Formula; Symmetry; Functional; Crystal density [g/cm³]; Decomposition energy (negative if stable) [meV/atom]; Cohesive energy of the solid [eV per atom]; D(EF) [per eV per atom]
CoCu3Be8; R3m, No. 160; r2SCAN; 5.12; 32; 4.04; 0.26